* amorphous InGaZnO4, O atom (neighbours Ga at 1.90 Å (which has 4 O), Zn at 2.04 Å (5 O), Zn at 2.12 Å (5 O), In at 2.17 Å (6 O)), defect-free, quenched sample 5, 1 eV broadening, energy scale calibrated to ZnO's measured peak: r2SCAN with half a core hole (remark: such values missed their lab check; a learned potential made the glass) oxygen K-edge XAS onset (0.25 Mb cross-section threshold) 532.17 eV, O K-edge XAS intensity-weighted average energy (IWAE, 528–548 eV) 538.76 eV, energy of the 1st of 3 peaks in the oxygen K-edge X-ray absorption spectrum 534.6 eV, O K-edge photoabsorption peak location (no. 2 of 3) 537.4 eV, O K-edge photoabsorption peak location (no. 3 of 3) 540.6 eV